Simulation summary

CH$_3$NC(a) → CH$_3$N(a) + C(a) on the molybdenum (321) surface
functional: harmonic transition-state theory on r²SCAN+rVV10//rev-vdW-DF2
remark: the same calculation in rev-vdW-DF2 missed its lab check on barriers
200 °C forward rate constant, log10(k/s⁻¹): 4.5
300 °C forward rate constant, log10(k/s⁻¹): 6.0
400 °C forward rate constant, log10(k/s⁻¹): 7.1
log10 of the reverse rate coefficient in s⁻¹ per surface site at 300 °C, for unit coverages of the reacting species: -0.9

the reaction H2* + O* → OH* + H* on Ru(0001) precovered with 7.9 O per nm², 1.02 nm² cell
functional: harmonic transition-state theory on RPBE//rev-vdW-DF2
log10 of the forward reaction rate per site in s⁻¹ at unit coverages and 200 °C: 5.2
log10 of the forward reaction rate per site in s⁻¹ at unit coverages and 300 °C: 6.5
log10 of the forward reaction rate per site in s⁻¹ at unit coverages and 400 °C: 7.4
log10 of the reverse rate coefficient in s⁻¹ per surface site at 300 °C, for unit coverages of the reacting species: 5.3

H-elimination step cyclo[CH$_2$CH$_2$CHCHCH$_2$CHCHCH]* → cyclo[CH$_2$CHCHCHCH$_2$CHCHCH]* + H* on an Rh(111) slab
functional: harmonic transition-state theory on rev-vdW-DF2
remark: this method missed its lab check on barriers
200 °C forward rate constant, log10(k/s⁻¹): 9.9
300 °C forward rate constant, log10(k/s⁻¹): 10.5
400 °C forward rate constant, log10(k/s⁻¹): 10.9
log10 of the reverse rate coefficient in s⁻¹ per surface site at 300 °C, for unit coverages of the reacting species: 5.9

CH$_3$CH$_2$OH(ads) → CH$_2$CH$_2$OH(ads) + H(ads) on Ir(111) at a F precoverage of 11.6 nm⁻², periodic surface cell of 1.03 square nanometres
functional: harmonic transition-state theory on rev-vdW-DF2
remark: this method missed its lab check on clean surfaces' barriers
200 °C forward rate constant, log10(k/s⁻¹): 8.1
300 °C forward rate constant, log10(k/s⁻¹): 8.9
400 °C forward rate constant, log10(k/s⁻¹): 9.4
log10 of the reverse rate coefficient in s⁻¹ per surface site at 300 °C, for unit coverages of the reacting species: 7.6

the reaction MoH2Cp2* + H* → MoHCp2* + H2* on Si-terminated hexagonal MoSi2(10-11)
functional: harmonic transition-state theory on r²SCAN+rVV10//rev-vdW-DF2
remark: the same calculation in rev-vdW-DF2 missed its lab check on barriers
log10 of the forward reaction rate per site in s⁻¹ at unit coverages and 200 °C: 3.2
log10 of the forward reaction rate per site in s⁻¹ at unit coverages and 300 °C: 4.8
log10 of the forward reaction rate per site in s⁻¹ at unit coverages and 400 °C: 6.0

conversion of adsorbed AlH(CH$_3$)$_2$F and adsorbed RhF$_5$ into adsorbed Al(CH$_3$)$_2$F and adsorbed RhHF$_5$ on Al/Rh-terminated RhAl(110)
functional: harmonic transition-state theory on rev-vdW-DF2
remark: this method missed its lab check on barriers; a pose with a barely broken bond is lower; only an estimate, as no saddle converged; further bonds break past the saddle
log10 of the forward reaction rate per site in s⁻¹ at unit coverages and 200 °C: -3.9
log10 of the forward reaction rate per site in s⁻¹ at unit coverages and 300 °C: -1.4
log10 of the forward reaction rate per site in s⁻¹ at unit coverages and 400 °C: 0.4